YScCr2Si2C (Cm) | r2SCAN meta-GGA | bulk modulus B: 109 GPa
LiHC$_2$O$_2$ (#2) | r2SCAN meta-GGA | bulk modulus B: 40 GPa
C$_3$H$_5$N$_5$O$_3$Zn (#9) | r²SCAN+rVV10 | bulk modulus B: 37 GPa
SrCaSe2 (P4/mmm) | r²SCAN+rVV10 | bulk modulus B: 50 GPa
Mo$_2$GaInO$_8$ (#164) | r²SCAN+U | bulk modulus B: 45 GPa
Bi$_2$AuLa (#129) | r²SCAN+rVV10 | bulk modulus B: 66 GPa
Th6Mn23-type Fe$_{23}$Zr$_6$ | r2SCAN meta-GGA | bulk modulus B: 147 GPa
Cs3Rb2TlBr6 (C2/m) | r²SCAN+rVV10 | bulk modulus B: 16 GPa
KBCl$_4$ (#11) | r²SCAN+rVV10 | bulk modulus B: 13 GPa
ordered ZrIn$_{0.5}$Ga$_{0.5}$ (#123) | r2SCAN meta-GGA | bulk modulus B: 106 GPa
CaPtTeO6 (P-31c) | r2SCAN meta-GGA | bulk modulus B: 115 GPa
Mn$_3$Zr (#166) | r2SCAN meta-GGA | bulk modulus B: 80 GPa